Compound	Case	Functional	Remark	Result
clean C54-TiSi<sub>2</sub>(001)	C atom (bonded to H and 2 C; one of 2 alike) of intact adsorbed MgCp2, surface coverage 0.64 nm⁻²	PBEsol ΔSCF on r²SCAN+rVV10 geometries	its lab check passed, but had no case like this; the thin slab distorts; the surface is metastable, as it has a lower form; partly dissociated, with a bond stretched by over 18%	Fermi-referenced C 1s XPS binding energy calibrated to a single measured peak 284.31 eV
clean (010) face of orthorhombic NiSi (Pnma, shortest axis b)	C atom (bonded to H, 2 C and Pt) of intact adsorbed Pt(MeCp)Me3, surface coverage 0.89 nm⁻²	RPBE ΔSCF on r²SCAN+rVV10 geometries	its lab check passed, but had no case like this; the thin slab distorts; the surface is metastable, as it has a lower form; partly dissociated, with a bond stretched by over 18%; at best metastable, as a reacted form is lower	Fermi-referenced C 1s XPS binding energy calibrated to a single measured peak 284.29 eV
clean (110) surface of RuAl	C atom (in C2H6Al; bonded to 3 H and Al, and to Ru of the surface) of reacted AlHMe2 (split into C2H6Al (on Ru) and H (on Ru)), surface coverage 1.00 nm⁻²	r²SCAN ΔSCF on r²SCAN+rVV10 geometries	its lab check passed, but had no case like this; other products may be lower	Fermi-referenced C 1s XPS binding energy calibrated to a single measured peak 283.52 eV
clean α-Al<sub>2</sub>O<sub>3</sub>(0001) surface	C atom (bonded to 3 H and C; C-C 1.49 Å) of intact adsorbed acetone, surface coverage 0.73 nm⁻²	r²SCAN ΔSCF on r²SCAN+rVV10 geometries	less sure, as electrons probably drifted into a level that the hole pulls down	C 1s BE (vs. E<sub>vac</sub> of the adsorbate-free surface, one-point calibration to experiment) 291.75 eV
hydroxylated monoclinic HfO2(-111), with 2.3 terminal OH and 2.3 bridging OH per nm²	C atom (in C3H5O2; bonded to 3 H and C) of reacted EtCOOH (split into C3H5O2 (on Hf) and H (on O)), coverage 0.76 per nm²	HSE06 ΔSCF on r²SCAN+rVV10 geometries	its lab check passed, but had no case like this; other products may be lower	C 1s BE (vs. E<sub>vac</sub> of the adsorbate-free surface, one-point calibration to experiment) 290.36 eV
clean (110) surface of NiAl	C atom (bonded to 2 H, C and S) of intact adsorbed BuSH, surface coverage 1.08 nm⁻²	r²SCAN ΔSCF on r²SCAN+rVV10 geometries	its lab check passed, but had no case like this	Fermi-referenced C 1s XPS binding energy calibrated to a single measured peak 285.24 eV
bare (0001)-oriented ruthenium surface	C atom (in C2H6N; bonded to 3 H and N; one of 2 alike) of the adsorbed product of the step SiMe3(NMe2) → SiMe3* + NMe2*, surface coverage 0.99 nm⁻²	r²SCAN ΔSCF on r²SCAN+rVV10 geometries	its lab check passed, but had no case like this; the product may have lower forms	Fermi-referenced C 1s XPS binding energy calibrated to a single measured peak 285.11 eV
clean (100) surface of TiN	C atom (bonded to H and 2 C; one of 3 alike) of intact adsorbed (benzene)(1,3-cyclohexadiene)ruthenium, surface coverage 0.86 nm⁻²	PBEsol ΔSCF on r²SCAN+rVV10 geometries	its lab check passed, but had no case like this; partly dissociated, with a bond stretched by over 18%	Fermi-referenced C 1s XPS binding energy calibrated to a single measured peak 284.33 eV
SiO<sub>2</sub>(101) (α-cristobalite, single SiOH: 4.9 nm⁻²)	C atom (in C2H6GaO; bonded to 3 H and C) of the adsorbed product of the step O-GaEt2* + H2O → O-GaEt(OH)* + C2H6 (earlier: GaEt3 binds at O-H and loses Et as C2H6), surface coverage 0.61 nm⁻²	r²SCAN ΔSCF on r²SCAN+rVV10 geometries	its lab check passed, but had no case like this; the product may have lower forms	C 1s BE (vs. E<sub>vac</sub> of the adsorbate-free surface, one-point calibration to experiment) 290.24 eV
bare (110)-oriented molybdenum surface	C atom (bonded to H, 2 C and Hf; C-C 1.41 to 1.42 Å, C-Hf 2.53 Å; one of 5 alike) of intact adsorbed HfCp2Me2, surface coverage 0.89 nm⁻²	RPBE ΔSCF on r²SCAN+rVV10 geometries	its lab check passed, but had no case like this; partly dissociated, with a bond stretched by over 18%; at best metastable, as a reacted form is lower	Fermi-referenced C 1s XPS binding energy calibrated to a single measured peak 284.93 eV
bare amorphous InGaZnO4	C atom (bonded to 3 H and Ga; C-Ga 1.95 Å) of intact adsorbed GaMe3, coverage 0.86 per nm²	r²SCAN ΔSCF on r²SCAN+rVV10 geometries	its lab check passed, but had no case like this; one small patch, and a learned potential made the glass; at best metastable, as a reacted form is lower	C 1s BE (vs. E<sub>vac</sub> of the adsorbate-free surface, one-point calibration to experiment) 289.09 eV
pristine β-Si<sub>3</sub>N<sub>4</sub>(0001)	C atom (in CH3; bonded to 3 H, and to Si of the surface; one of 2 alike) of reacted AlMe2Cl (split into Al (on N), 2 × CH3 (on Si) and Cl (on Si)), surface coverage 0.67 nm⁻²	PBEsol ΔSCF on r²SCAN+rVV10 geometries	its lab check passed, but had no case like this; the surface is metastable, as it has a lower form; other products may be lower	C 1s BE (vs. E<sub>vac</sub> of the adsorbate-free surface, one-point calibration to experiment) 289.45 eV